With PBEsol, we obtain for the (100) surface of stannite Cu2HgSiTe4 (thickness t = 15.2 Å) a mean distance to the nearest neighbour of 2.603 Å, a distance between the film's outermost nuclei of 15.34 Å and a shortest distance between two atoms of 2.489 Å.
Calculations on a (100) film of Na2Tl3Br5 (approximately 13 Å thick, indexed in the ordered unit cell, with In on the outermost Tl sites) with PBEsol yield a mean distance to the nearest neighbour of 2.952 Å, a height between the outermost atoms of 11.28 Å and a distance from a replaced site to the nearest atom of the rest of the film of 2.944 Å.
Calculations on the (010) surface of LiMgInO3 [Imm2] (10.7 Å film) with HSE06 yield a mean distance to the nearest neighbour of 2.115 Å, a distance between the film's outermost nuclei of 8.774 Å and a shortest distance between two atoms of 2.055 Å.
With PBEsol, we obtain for the (101) surface of tetragonal Fe2CoB2 [P4/mbm] (thickness t = 6.3 Å) a mean distance to the nearest neighbour of 1.969 Å, a distance between the film's outermost nuclei of 5.628 Å and a shortest distance between two atoms of 1.787 Å.